With DFT-r2SCAN, we obtain for tetragonal LiYSe2 (space group I4_1/amd, No. 141) a cell volume per atom of 23.4 Å3/atom.
With DFT-r2SCAN, we obtain for orthorhombic zinc(II) hydroxide (space group Cmc2_1, No. 36) a computed bandgap of 2.78 eV.
Calculations on Pr2NiGaO6 (space group P-1) with DFT-r2SCAN yield a cell volume per atom of 11.4 Å3/atom.
With DFT-r2SCAN, we obtain for CrVS3 (space group P-31c) a mass per unit volume of 3.78 g cm⁻³, an energy above the convex hull of competing phases of 5 meV/atom and an atomization energy per atom of 4.54 eV/atom.